Relaxed structures from a DFT study of Ta on Si's site at the 90° Shockley partial in Si (Fd-3m)

They can include metastable forms and reference structures, such as a clean host or a free molecule. Learned potentials proposed many of the starting structures, and made any amorphous part.

The defect in the dipole's cell (Si575Ta, net moment 1 μB), relaxed in r2SCAN:
576
Lattice="18.8433 -18.9121 -0.0004 21.0148 18.9121 -0.0003 0 0 15.3992" pbc="T T T"
Si 16.457 -12.988 0.048
Si 23.084 -12.995 0.045
Si 18.671 -12.206 0.041
Si 25.257 -12.162 0.037
Si 11.945 -9.823 0.033
Si 18.633 -9.848 -0.001
Si 14.18 -9.032 0
Si 9.704 -5.784 0.049
Si 30.764 5.849 0.043
Si 32.982 6.701 0.049
Si 26.264 9.045 0.005
Si 21.787 9.849 0
Si 28.498 9.86 0.035
Si 15.156 12.184 0.031
Si 21.75 12.21 0.039
Si 17.332 13.009 0.039
Si 23.967 12.995 0.05
Si 21.007 -16.154 0.102
Si 16.557 -15.348 0.088
Si 7.474 -6.654 0.053
Si 9.693 -3.369 0.069
Si 31.705 -2.778 0.081
Si 5.061 -2.749 0.109
Si 35.36 2.765 0.099
Si 8.649 2.897 0.129
Si 30.811 3.463 0.058
Si 4.34 3.565 0.102
Si 17.227 15.362 0.089
Si 23.865 15.356 0.092
Si 19.407 16.164 0.097
Si 37.932 -0.39 0.188
Si 2.476 0.401 0.192
Si 35.671 0.406 0.239
Si 4.734 -0.393 0.261
Si 31.237 -0.444 0.266
Si 9.089 0.618 0.534
Si 11.36 0.63 1.425
Ta 27.111 -0.958 1.578
Si 15.745 -0.393 1.692
Si 24.615 0.384 1.713
Si 19.874 -3.555 1.833
Si 26.437 -3.642 1.814
Si 13.146 -3.469 1.825
Si 22.104 -2.761 1.829
Si 15.447 -2.738 1.821
Si 22.374 -0.417 1.783
Si 18.007 0.397 1.756
Si 18.292 2.746 1.817
Si 25.021 2.72 1.825
Si 11.779 2.911 1.784
Si 27.343 3.437 1.814
Si 20.531 3.548 1.831
Si 13.994 3.598 1.803
Si 14.056 5.936 1.842
Si 21.939 -9.856 1.92
Si 15.294 -9.835 1.931
Si 28.52 -9.797 1.865
Si 17.524 -9.058 1.92
Si 24.137 -9.059 1.911
Si 30.728 -6.782 1.858
Si 17.55 -6.696 1.878
Si 24.142 -6.718 1.872
Si 26.353 -5.973 1.852
Si 19.78 -5.913 1.871
Si 32.89 -5.934 1.943
Si 13.084 -5.848 1.881
Si 28.691 -2.893 1.857
Si 27.363 5.831 1.88
Si 20.639 5.908 1.869
Si 16.26 6.709 1.865
Si 22.874 6.696 1.879
Si 9.687 6.798 1.86
Si 16.278 9.055 1.903
Si 22.902 9.06 1.919
Si 11.902 9.813 1.863
Si 25.135 9.841 1.932
Si 18.475 9.857 1.916
Si 17.693 -16.143 2.021
Si 19.891 -15.354 2.018
Si 13.098 -13.005 1.982
Si 19.784 -12.999 1.972
Si 15.323 -12.206 1.968
Si 21.982 -12.208 1.965
Si 10.818 -9.017 1.96
Si 10.826 -6.614 1.962
Si 6.316 -5.886 1.984
Si 32.804 -3.587 1.989
Si 6.241 -3.514 2.021
Si 34.954 -2.746 2.014
Si 8.462 -2.648 2.03
Si 31.967 2.692 2.021
Si 5.439 2.767 2.038
Si 34.19 3.535 2.018
Si 7.568 3.658 2.041
Si 7.509 5.99 1.969
Si 29.611 6.638 1.957
Si 29.614 9.04 1.961
Si 18.434 12.213 1.957
Si 25.106 12.213 1.969
Si 20.633 13.003 1.968
Si 20.525 15.359 2.012
Si 22.724 16.149 2.023
Si 1.403 -0.402 2.109
Si 34.511 -0.409 2.145
Si 39.008 0.408 2.102
Si 5.803 0.42 2.21
Si 32.179 0.324 2.266
Si 8.084 -0.311 2.393
Si 12.375 -0.302 3.42
Si 28.052 0.356 3.446
Si 14.67 0.408 3.593
Si 25.376 -2.789 3.737
Si 12.023 -2.643 3.742
Si 19.07 -0.4 3.695
Si 25.631 -0.444 3.678
Si 21.32 0.409 3.705
Si 15.002 2.751 3.719
Si 21.623 2.757 3.75
Si 17.225 3.542 3.744
Si 23.893 3.541 3.743
Si 10.776 3.76 3.735
Si 18.631 -9.85 3.85
Si 25.223 -9.835 3.842
Si 20.844 -9.064 3.841
Si 27.419 -9.059 3.794
Si 14.195 -6.663 3.811
Si 20.864 -6.709 3.802
Si 27.424 -6.74 3.788
Si 29.645 -6.077 3.788
Si 16.448 -5.901 3.799
Si 23.077 -5.92 3.795
Si 29.652 -3.78 3.774
Si 23.159 -3.573 3.75
Si 16.544 -3.538 3.754
Si 18.803 -2.752 3.756
Si 28.42 2.691 3.78
Si 17.328 5.9 3.784
Si 23.986 5.906 3.797
Si 10.782 6.065 3.773
Si 13.001 6.743 3.771
Si 19.544 6.7 3.797
Si 26.244 6.663 3.808
Si 13.001 9.064 3.79
Si 19.571 9.059 3.835
Si 21.788 9.849 3.847
Si 15.191 9.856 3.825
Si 16.554 -15.352 3.939
Si 16.454 -12.992 3.898
Si 23.082 -12.998 3.896
Si 18.669 -12.209 3.891
Si 25.256 -12.167 3.889
Si 11.933 -9.838 3.885
Si 14.171 -9.042 3.851
Si 7.473 -6.653 3.903
Si 9.704 -5.783 3.899
Si 9.693 -3.368 3.919
Si 35.356 2.761 3.949
Si 30.743 3.411 3.917
Si 30.727 5.818 3.899
Si 32.957 6.678 3.901
Si 26.262 9.047 3.851
Si 28.497 9.861 3.884
Si 15.15 12.197 3.862
Si 21.751 12.21 3.887
Si 17.33 13.011 3.883
Si 23.967 12.995 3.898
Si 17.22 15.364 3.93
Si 23.866 15.355 3.94
Si 19.401 16.163 3.939
Si 21.006 -16.156 3.951
Si 31.757 -2.86 3.963
Si 5.062 -2.75 3.958
Si 37.899 -0.394 4.011
Si 2.476 0.399 4.04
Si 35.62 0.396 4.049
Si 8.651 2.897 3.978
Si 4.34 3.563 3.952
Si 4.735 -0.394 4.11
Si 31.24 -0.585 4.315
Si 9.091 0.619 4.384
Si 28.989 -0.614 5.309
Si 11.361 0.631 5.275
Si 15.74 -0.393 5.546
Si 28.63 -2.905 5.649
Si 22.395 -0.391 5.62
Si 18.001 0.399 5.613
Si 24.642 0.436 5.61
Si 11.78 2.912 5.634
Si 28.521 -9.801 5.718
Si 30.738 -6.8 5.722
Si 17.553 -6.693 5.729
Si 24.155 -6.707 5.724
Si 19.785 -5.904 5.722
Si 26.358 -5.938 5.701
Si 13.082 -5.85 5.731
Si 26.423 -3.602 5.663
Si 13.144 -3.47 5.676
Si 19.892 -3.545 5.682
Si 15.444 -2.739 5.673
Si 22.129 -2.743 5.679
Si 18.293 2.748 5.666
Si 24.989 2.776 5.678
Si 20.533 3.55 5.679
Si 27.291 3.504 5.702
Si 13.995 3.599 5.653
Si 14.057 5.938 5.692
Si 20.638 5.909 5.718
Si 27.344 5.877 5.747
Si 16.261 6.712 5.711
Si 22.873 6.696 5.727
Si 9.688 6.795 5.711
Si 16.277 9.059 5.746
Si 11.906 9.799 5.721
Si 13.094 -13.011 5.831
Si 19.785 -12.999 5.822
Si 15.32 -12.207 5.817
Si 21.983 -12.206 5.815
Si 21.943 -9.852 5.771
Si 15.293 -9.836 5.781
Si 17.524 -9.056 5.77
Si 10.816 -9.018 5.811
Si 24.139 -9.049 5.762
Si 10.825 -6.615 5.812
Si 32.909 -5.969 5.804
Si 6.316 -5.886 5.833
Si 7.51 5.987 5.82
Si 29.602 6.641 5.814
Si 29.611 9.043 5.813
Si 22.901 9.06 5.767
Si 25.134 9.841 5.781
Si 18.476 9.857 5.764
Si 18.433 12.212 5.803
Si 25.105 12.213 5.817
Si 20.633 13.003 5.815
Si 17.693 -16.145 5.869
Si 19.891 -15.354 5.867
Si 32.848 -3.634 5.869
Si 6.241 -3.514 5.87
Si 34.979 -2.753 5.873
Si 8.462 -2.648 5.88
Si 1.391 -0.405 5.948
Si 38.988 0.403 5.932
Si 31.96 2.672 5.87
Si 5.44 2.766 5.887
Si 34.182 3.529 5.863
Si 7.569 3.657 5.891
Si 20.523 15.36 5.857
Si 22.723 16.147 5.87
Si 34.585 -0.408 6.02
Si 5.806 0.419 6.057
Si 8.086 -0.311 6.242
Si 32.293 0.322 6.176
Si 12.372 -0.301 7.272
Si 28.048 0.319 7.321
Si 14.666 0.41 7.445
Si 19.079 -0.399 7.543
Si 25.761 -0.401 7.469
Si 27.421 -9.054 7.644
Si 27.422 -6.734 7.628
Si 29.639 -6.052 7.627
Si 16.449 -5.901 7.648
Si 23.094 -5.892 7.642
Si 29.642 -3.746 7.595
Si 16.547 -3.538 7.603
Si 23.198 -3.536 7.605
Si 18.808 -2.75 7.603
Si 25.418 -2.744 7.576
Si 12.021 -2.642 7.593
Si 21.335 0.409 7.556
Si 28.408 2.662 7.613
Si 15.003 2.753 7.57
Si 21.616 2.761 7.604
Si 17.227 3.545 7.595
Si 23.878 3.552 7.614
Si 10.776 3.758 7.585
Si 17.327 5.904 7.634
Si 10.782 6.062 7.625
Si 13.002 6.737 7.625
Si 19.545 6.699 7.648
Si 13.004 9.056 7.647
Si 16.458 -12.988 7.747
Si 23.084 -12.996 7.745
Si 18.673 -12.203 7.74
Si 25.257 -12.164 7.738
Si 11.93 -9.843 7.734
Si 18.638 -9.843 7.699
Si 25.226 -9.831 7.69
Si 20.852 -9.052 7.69
Si 14.169 -9.045 7.701
Si 14.195 -6.664 7.66
Si 20.88 -6.693 7.65
Si 9.703 -5.783 7.749
Si 30.723 5.804 7.748
Si 23.977 5.915 7.654
Si 26.23 6.683 7.675
Si 19.572 9.058 7.685
Si 26.256 9.061 7.709
Si 15.198 9.839 7.68
Si 21.788 9.847 7.698
Si 28.495 9.864 7.737
Si 15.165 12.173 7.722
Si 21.75 12.208 7.736
Si 17.338 13.004 7.736
Si 23.968 12.99 7.75
Si 21.009 -16.155 7.798
Si 16.558 -15.348 7.786
Si 7.472 -6.651 7.754
Si 9.692 -3.368 7.77
Si 31.77 -2.881 7.81
Si 5.061 -2.75 7.807
Si 35.361 2.762 7.797
Si 8.65 2.896 7.829
Si 30.738 3.389 7.765
Si 4.341 3.564 7.8
Si 32.953 6.671 7.751
Si 17.238 15.357 7.787
Si 23.865 15.352 7.789
Si 19.415 16.161 7.793
Si 37.933 -0.393 7.871
Si 2.475 0.399 7.877
Si 35.672 0.403 7.919
Si 4.733 -0.395 7.953
Si 31.323 -0.601 8.195
Si 9.088 0.618 8.235
Si 11.358 0.63 9.127
Si 29.074 -0.617 9.167
Si 15.743 -0.393 9.394
Si 24.687 0.406 9.412
Si 26.368 -5.926 9.547
Si 26.435 -3.588 9.505
Si 13.146 -3.47 9.525
Si 19.897 -3.541 9.531
Si 28.649 -2.899 9.5
Si 15.447 -2.738 9.521
Si 22.132 -2.737 9.525
Si 22.422 -0.389 9.47
Si 18.005 0.399 9.46
Si 18.293 2.748 9.519
Si 24.989 2.752 9.53
Si 11.779 2.912 9.485
Si 20.534 3.548 9.537
Si 27.289 3.485 9.547
Si 13.995 3.597 9.504
Si 14.057 5.935 9.546
Si 15.296 -9.834 9.629
Si 21.948 -9.846 9.619
Si 28.521 -9.799 9.567
Si 17.527 -9.053 9.618
Si 24.143 -9.041 9.609
Si 30.735 -6.784 9.563
Si 17.557 -6.69 9.577
Si 24.164 -6.697 9.569
Si 19.789 -5.9 9.57
Si 13.082 -5.85 9.58
Si 20.638 5.909 9.572
Si 27.347 5.863 9.593
Si 16.262 6.709 9.566
Si 22.872 6.698 9.586
Si 9.687 6.797 9.561
Si 16.28 9.055 9.605
Si 22.9 9.062 9.622
Si 11.903 9.811 9.566
Si 25.135 9.837 9.645
Si 18.478 9.854 9.616
Si 17.702 -16.14 9.715
Si 19.897 -15.349 9.715
Si 13.098 -13.009 9.679
Si 19.79 -12.994 9.669
Si 15.324 -12.205 9.666
Si 21.987 -12.2 9.663
Si 10.815 -9.019 9.66
Si 10.825 -6.615 9.661
Si 32.915 -5.981 9.654
Si 6.314 -5.885 9.684
Si 32.858 -3.653 9.716
Si 6.238 -3.513 9.721
Si 34.986 -2.757 9.721
Si 8.46 -2.648 9.73
Si 31.971 2.666 9.719
Si 5.438 2.766 9.736
Si 34.19 3.531 9.71
Si 7.568 3.657 9.741
Si 7.51 5.988 9.669
Si 29.603 6.637 9.662
Si 29.611 9.04 9.661
Si 18.438 12.208 9.656
Si 25.105 12.211 9.674
Si 20.637 13 9.668
Si 20.529 15.356 9.712
Si 22.727 16.147 9.721
Si 1.414 -0.403 9.797
Si 39.027 0.411 9.782
Si 34.626 -0.407 9.875
Si 5.797 0.418 9.907
Si 32.348 0.323 10.046
Si 8.079 -0.311 10.092
Si 12.373 -0.302 11.12
Si 28.098 0.317 11.188
Si 25.797 -0.405 11.294
Si 14.667 0.408 11.293
Si 23.203 -3.532 11.449
Si 25.424 -2.741 11.42
Si 12.021 -2.643 11.441
Si 19.083 -0.399 11.39
Si 21.341 0.405 11.398
Si 15.002 2.751 11.421
Si 17.225 3.543 11.447
Si 10.775 3.76 11.436
Si 18.642 -9.839 11.547
Si 25.227 -9.828 11.538
Si 14.172 -9.042 11.55
Si 20.855 -9.048 11.538
Si 27.421 -9.049 11.493
Si 14.197 -6.662 11.509
Si 20.884 -6.69 11.498
Si 27.425 -6.728 11.475
Si 29.642 -6.045 11.477
Si 16.451 -5.899 11.496
Si 23.098 -5.889 11.488
Si 29.651 -3.74 11.452
Si 16.55 -3.537 11.452
Si 18.813 -2.75 11.453
Si 28.425 2.658 11.458
Si 21.627 2.756 11.461
Si 23.896 3.543 11.469
Si 17.327 5.9 11.487
Si 23.985 5.905 11.507
Si 10.781 6.065 11.475
Si 26.25 6.643 11.543
Si 13 6.744 11.473
Si 19.544 6.699 11.501
Si 13 9.066 11.495
Si 19.572 9.058 11.538
Si 15.196 9.845 11.535
Si 21.007 -16.154 11.65
Si 16.57 -15.341 11.633
Si 16.466 -12.982 11.594
Si 23.084 -12.995 11.595
Si 18.679 -12.198 11.588
Si 25.257 -12.162 11.587
Si 11.933 -9.84 11.582
Si 7.471 -6.653 11.603
Si 9.702 -5.784 11.598
Si 9.691 -3.369 11.618
Si 31.787 -2.888 11.65
Si 35.379 2.77 11.641
Si 30.751 3.397 11.61
Si 30.73 5.808 11.595
Si 32.959 6.675 11.599
Si 26.265 9.035 11.567
Si 21.788 9.848 11.553
Si 28.496 9.86 11.586
Si 15.161 12.18 11.583
Si 21.75 12.209 11.59
Si 17.339 13.002 11.587
Si 23.966 12.995 11.602
Si 17.235 15.352 11.64
Si 23.865 15.356 11.642
Si 19.413 16.16 11.643
Si 5.061 -2.749 11.659
Si 37.971 -0.39 11.712
Si 2.473 0.4 11.738
Si 8.649 2.896 11.678
Si 4.34 3.565 11.651
Si 4.732 -0.394 11.81
Si 35.733 0.415 11.752
Si 31.365 -0.608 12.029
Si 9.088 0.618 12.083
Si 29.152 -0.584 13.047
Si 11.358 0.629 12.975
Si 15.743 -0.394 13.242
Si 24.672 0.428 13.195
Si 28.647 -2.862 13.342
Si 22.417 -0.397 13.317
Si 18.006 0.397 13.307
Si 11.778 2.911 13.334
Si 28.52 -9.794 13.416
Si 30.731 -6.777 13.417
Si 17.558 -6.688 13.426
Si 24.164 -6.696 13.416
Si 19.79 -5.902 13.418
Si 26.367 -5.915 13.393
Si 13.083 -5.849 13.429
Si 26.438 -3.574 13.351
Si 13.145 -3.47 13.374
Si 19.901 -3.543 13.382
Si 15.445 -2.739 13.369
Si 22.142 -2.747 13.377
Si 18.293 2.746 13.368
Si 25.02 2.755 13.392
Si 27.354 3.395 13.449
Si 20.533 3.546 13.386
Si 13.993 3.598 13.353
Si 14.055 5.937 13.393
Si 20.638 5.906 13.422
Si 16.26 6.709 13.416
Si 22.874 6.691 13.436
Si 9.687 6.801 13.411
Si 11.902 9.817 13.418
Si 13.111 -12.995 13.526
Si 19.788 -12.995 13.521
Si 15.334 -12.196 13.514
Si 21.986 -12.201 13.513
Si 15.301 -9.827 13.478
Si 21.947 -9.847 13.468
Si 10.817 -9.018 13.509
Si 17.531 -9.05 13.467
Si 24.143 -9.04 13.457
Si 10.825 -6.615 13.51
Si 32.907 -5.96 13.514
Si 6.315 -5.886 13.534
Si 27.372 5.804 13.468
Si 7.51 5.99 13.518
Si 29.611 6.635 13.513
Si 29.612 9.038 13.509
Si 16.278 9.055 13.456
Si 22.902 9.057 13.473
Si 25.135 9.839 13.487
Si 18.476 9.856 13.467
Si 18.435 12.211 13.51
Si 25.105 12.213 13.52
Si 20.634 13.004 13.52
Si 17.696 -16.141 13.57
Si 19.894 -15.351 13.567
Si 32.83 -3.626 13.588
Si 6.24 -3.514 13.571
Si 34.975 -2.757 13.569
Si 8.461 -2.648 13.58
Si 32.003 2.693 13.552
Si 5.439 2.767 13.587
Si 34.211 3.549 13.552
Si 7.568 3.658 13.59
Si 20.526 15.36 13.564
Si 22.724 16.15 13.574
Si 1.403 -0.401 13.66
Si 34.693 -0.399 13.688
Si 39.008 0.409 13.652
Si 5.801 0.42 13.759
Si 32.463 0.362 13.821
Si 8.082 -0.311 13.942
Si 12.374 -0.302 14.969
Si 25.641 -0.433 15.095
Si 14.668 0.408 15.142
Si 19.083 -0.4 15.237
Si 21.341 0.403 15.248
Si 27.42 -9.047 15.344
Si 20.867 -6.707 15.349
Si 27.425 -6.724 15.317
Si 29.637 -6.027 15.329
Si 16.453 -5.896 15.346
Si 23.08 -5.921 15.34
Si 29.607 -3.719 15.303
Si 23.167 -3.575 15.32
Si 16.548 -3.535 15.3
Si 18.808 -2.751 15.299
Si 25.374 -2.787 15.268
Si 12.022 -2.643 15.291
Si 28.909 0.172 15.337
Si 28.593 2.572 15.349
Si 15.001 2.751 15.269
Si 21.625 2.753 15.307
Si 17.225 3.542 15.295
Si 23.894 3.531 15.318
Si 10.775 3.759 15.285
Si 17.327 5.9 15.335
Si 10.781 6.064 15.323
Si 13 6.742 15.322
Si 19.543 6.699 15.349
Si 13.001 9.063 15.341
Si 25.225 -9.828 15.386
Si 20.847 -9.062 15.389
Si 14.201 -6.655 15.359
Si 23.988 5.898 15.355
Si 26.245 6.659 15.371
Si 19.571 9.059 15.387
Si 15.194 9.847 15.385
